First-principles data

- rutile TiO2: Meep, on r2SCAN with the gap of HSE06 efficiency η of a metalens zone (λ = 633 nm) 61.9 %